Calculated properties

Crystal; Space group; Case; Theory; Remark; Result
WAu5; Cmmm; -; r²SCAN; -; density of states within about 0.2 eV of the Fermi level 0.701 states/eV per atom
Ba₄Hg; I4/m; -; GGA-PBEsol; -; density of states within about 0.2 eV of the Fermi level 1.212 states/eV per atom
HgCd₂Sn₂Te₅; Imm2; -; HSE; doubtful; density of states within about 0.2 eV of the Fermi level 0.211 states/eV per atom
CuAl₂; P2/m; -; r²SCAN; -; "density of states within about 0.2 eV of the Fermi level 0.271 states/eV per atom; Drude plasma energy (mean over directions) 8.096 eV; resistivity times mean free path, ρλ (mean over directions) 8.812 10⁻¹⁶ Ω m²"
Ta₈Al; I4/mmm; -; WC; -; density of states within about 0.2 eV of the Fermi level 1.054 states/eV per atom
CaAu₂Si; R-3m; constrained to the CaCu₂Si lattice; r²SCAN+SOC; -; "density of states within about 0.2 eV of the Fermi level 0.362 states/eV per atom; mean Fermi velocity 8.289 10⁵ m/s"
LaIr₅Al₂; I4/mmm; constrained to the LaPt₅Al₂ lattice; r²SCAN; -; density of states within about 0.2 eV of the Fermi level 0.695 states/eV per atom
InGeSb₂; R-3m; -; OFR2; -; "density of states within about 0.2 eV of the Fermi level 0.510 states/eV per atom; mean Fermi velocity 9.627 10⁵ m/s"
W₂Al; P6₃/mmc; -; GGA-PBEsol; -; "density of states within about 0.2 eV of the Fermi level 0.691 states/eV per atom; Drude plasma energy (mean over directions) 5.062 eV; Drude plasma energy (in the basal plane) 5.023 eV; Drude plasma energy (along c) 5.141 eV; resistivity times mean free path, ρλ (mean over directions) 9.124 10⁻¹⁶ Ω m²; resistivity times mean free path, ρλ (in the basal plane) 8.924 10⁻¹⁶ Ω m²"
WOF₃; Cmcm; under biaxial strain of +2.4% in the (100) plane, other dimensions fixed; r²SCAN+rVV10; -; "density of states within about 0.2 eV of the Fermi level 0.741 states/eV per atom; energy relative to the unstrained cell 18.49 meV/atom; mean in-plane stress, positive in tension 9.394 GPa"
SiSn; Pmna; -; GGA-PBEsol; -; density of states within about 0.2 eV of the Fermi level 0.089 states/eV per atom
WRu₂Ni; I4/mmm; -; DFT-LDA; -; "density of states within about 0.2 eV of the Fermi level 1.067 states/eV per atom; mean Fermi velocity 3.956 10⁵ m/s"
CoSn₂; Fm-3m; under biaxial strain of -0.5% in the (001) plane; SCAN+rVV10; -; "density of states within about 0.2 eV of the Fermi level 0.539 states/eV per atom; mean Fermi velocity 6.033 10⁵ m/s; energy relative to the unstrained cell 0.361 meV/atom; mean in-plane stress, positive in tension -1.033 GPa"
Mn₄Al₃Si; P4/mmm; under biaxial strain of +2.25% in the (001) plane, other dimensions fixed; DFT-LDA; -; "density of states within about 0.2 eV of the Fermi level 0.913 states/eV per atom; spin polarisation near the Fermi level -59.04 %; largest spin moment on one atom 1.872 μB"
BaGeF; R-3m; -; DFT-LDA; -; density of states within about 0.2 eV of the Fermi level 0.114 states/eV per atom
CaLaN4; C2; on the lattice of SrLaN4; GGA-PBEsol; -; "density of states within about 0.2 eV of the Fermi level 0.500 states/eV per atom; Drude plasma energy (mean over directions) 4.596 eV; resistivity times mean free path, ρλ (mean over directions) 12.23 10⁻¹⁶ Ω m²"